With HSE, we obtain for the Li-Ge pair (LiGa–GeGa) in gallium nitride (charge 0, spin 1/2, about Cs symmetry, nucleus: Ga with 4 N at 1.93 to 1.95 Å, 1.94 Å from the atom with the most spin) (remark: the isotropic part lacks core polarization) a principal ⁶⁹Ga hyperfine value (smallest in size) of -95.3 MHz, a principal ⁶⁹Ga hyperfine value (middle in size) of -95.9 MHz and a principal ⁶⁹Ga hyperfine value (largest in size) of -97.8 MHz.